{"compound": "OsMgPbO6", "space_group": "P312", "method": "DFT-r2SCAN", "EFG tensor eigenvalue Vzz for Os [×10²¹ V/m²]": 6.20, "ηQ(Os)": 0.00, "magnitude of CQ(Os) [MHz]": 129, "highest pure quadrupole resonance frequency of osmium [MHz]": 64.5}